At the Boltzmann equation in r²SCAN+U level, O4SnV (No. 113) (temperature: 300) (remark: without scattering by spins) shows a r2SCAN+U direction-averaged lattice thermal conductivity κL at 300 K of 9.18 W/(m K), a lowest directional κL at 300 K (r2SCAN+U, phonon BTE) of 8.87 W/(m K) and a ratio of maximum to minimum directional lattice thermal conductivity at 300 K from the Boltzmann transport equation with r2SCAN+U of 1.10.
According to Boltzmann equation in r²SCAN+U, Ca2O3V (No. 12) (temperature: 300) (remark: without scattering by spins) has a r2SCAN+U direction-averaged lattice thermal conductivity κL at 300 K of 20.76 W/(m K), a lowest directional κL at 300 K (r2SCAN+U, phonon BTE) of 19.73 W/(m K) and a ratio of maximum to minimum directional lattice thermal conductivity at 300 K from the Boltzmann transport equation with r2SCAN+U of 1.13.
According to Boltzmann equation in r²SCAN+U, O4Ti2V (No. 12) (temperature: 300) (remark: without scattering by spins) has a r2SCAN+U direction-averaged lattice thermal conductivity κL at 300 K of 19.12 W/(m K), a lowest directional κL at 300 K (r2SCAN+U, phonon BTE) of 14.44 W/(m K) and a ratio of maximum to minimum directional lattice thermal conductivity at 300 K from the Boltzmann transport equation with r2SCAN+U of 1.52.
According to Boltzmann equation in r²SCAN+U, CrO6Ta2 (No. 14) (temperature: 300) (remark: without scattering by spins) has a r2SCAN+U direction-averaged lattice thermal conductivity κL at 300 K of 3.96 W/(m K), a lowest directional κL at 300 K (r2SCAN+U, phonon BTE) of 3.24 W/(m K) and a ratio of maximum to minimum directional lattice thermal conductivity at 300 K from the Boltzmann transport equation with r2SCAN+U of 1.36.
At the Boltzmann equation in r²SCAN+U level, MgNi4O8 (Imm2) (temperature: 300) (remark: without scattering by spins) shows a r2SCAN+U direction-averaged lattice thermal conductivity κL at 300 K of 18.07 W/(m K), a lowest directional κL at 300 K (r2SCAN+U, phonon BTE) of 16.34 W/(m K) and a ratio of maximum to minimum directional lattice thermal conductivity at 300 K from the Boltzmann transport equation with r2SCAN+U of 1.26.
According to Boltzmann equation in r²SCAN+U, NiO6TeTi (No. 102) (temperature: 300) (remark: without scattering by spins) has a r2SCAN+U direction-averaged lattice thermal conductivity κL at 300 K of 15.7 W/(m K), a lowest directional κL at 300 K (r2SCAN+U, phonon BTE) of 15.59 W/(m K) and a ratio of maximum to minimum directional lattice thermal conductivity at 300 K from the Boltzmann transport equation with r2SCAN+U of 1.01.
At the Boltzmann equation in r²SCAN+U level, double perovskite MgO6Sr2W (No. 87) (temperature: 300) shows a r2SCAN+U direction-averaged lattice thermal conductivity κL at 300 K of 2.64 W/(m K), a lowest directional κL at 300 K (r2SCAN+U, phonon BTE) of 2.46 W/(m K), a ratio of maximum to minimum directional lattice thermal conductivity at 300 K from the Boltzmann transport equation with r2SCAN+U of 1.22, a mode-averaged phonon linewidth normalized by frequency at 300 K in r2SCAN with a Hubbard U correction of 3.7 % and a relative contribution of phonon coherences to the lattice thermal conductivity at 300 K (BTE, r2SCAN+U) of 16.27 %.
At the Boltzmann equation in r²SCAN+U level, Cu2NiO6Te (No. 73) (temperature: 300) (remark: without scattering by spins) shows a r2SCAN+U direction-averaged lattice thermal conductivity κL at 300 K of 1.66 W/(m K), a lowest directional κL at 300 K (r2SCAN+U, phonon BTE) of 1.61 W/(m K) and a ratio of maximum to minimum directional lattice thermal conductivity at 300 K from the Boltzmann transport equation with r2SCAN+U of 1.08.
In experiments on O4VY (I41/amd), the thermal conductivity is 7 W/(m K) (single crystal, along a, undoped, approximate literature average). According to Boltzmann equation in r²SCAN+U, O4VY (No. 141) (temperature: 300) has a r2SCAN+U direction-averaged lattice thermal conductivity κL at 300 K of 9.32 W/(m K), a lowest directional κL at 300 K (r2SCAN+U, phonon BTE) of 8.20 W/(m K), a ratio of maximum to minimum directional lattice thermal conductivity at 300 K from the Boltzmann transport equation with r2SCAN+U of 1.41, an average phonon linewidth-to-frequency ratio at 300 K from the Boltzmann transport equation with r2SCAN+U of 1.90 % and a relative contribution of phonon coherences to the lattice thermal conductivity at 300 K (BTE, r2SCAN+U) of 5.00 %.
At the Boltzmann equation in r²SCAN+U level, LaMoO3 (No. 62) (temperature: 300) (remark: without scattering by spins) shows a r2SCAN+U direction-averaged lattice thermal conductivity κL at 300 K of 5.23 W/(m K), a lowest directional κL at 300 K (r2SCAN+U, phonon BTE) of 5.01 W/(m K) and a ratio of maximum to minimum directional lattice thermal conductivity at 300 K from the Boltzmann transport equation with r2SCAN+U of 1.07.
At the Boltzmann equation in r²SCAN+U level, spinel Co2O4Zn (temperature: 300) shows a r2SCAN+U direction-averaged lattice thermal conductivity κL at 300 K of 61.5 W/(m K), a lowest directional κL at 300 K (r2SCAN+U, phonon BTE) of 61.52 W/(m K), a ratio of maximum to minimum directional lattice thermal conductivity at 300 K from the Boltzmann transport equation with r2SCAN+U of 1.00, an average phonon linewidth-to-frequency ratio at 300 K from the Boltzmann transport equation with r2SCAN+U of 0.31 % and a relative contribution of phonon coherences to the lattice thermal conductivity at 300 K (BTE, r2SCAN+U) of 1.14 %.
According to Boltzmann equation in r²SCAN+U, Ni7O8 (No. 225) (temperature: 300) (remark: without scattering by spins) has a r2SCAN+U direction-averaged lattice thermal conductivity κL at 300 K of 17.46 W/(m K), a lowest directional κL at 300 K (r2SCAN+U, phonon BTE) of 17.46 W/(m K) and a ratio of maximum to minimum directional lattice thermal conductivity at 300 K from the Boltzmann transport equation with r2SCAN+U of 1.00.
At the Boltzmann equation in r²SCAN+U level, HO5PbVZn (No. 19) (temperature: 300) shows a r2SCAN+U direction-averaged lattice thermal conductivity κL at 300 K of 1.11 W/(m K), a lowest directional κL at 300 K (r2SCAN+U, phonon BTE) of 0.99 W/(m K), a ratio of maximum to minimum directional lattice thermal conductivity at 300 K from the Boltzmann transport equation with r2SCAN+U of 1.19, an average phonon linewidth-to-frequency ratio at 300 K from the Boltzmann transport equation with r2SCAN+U of 6.16 % and a relative contribution of phonon coherences to the lattice thermal conductivity at 300 K (BTE, r2SCAN+U) of 45.06 %.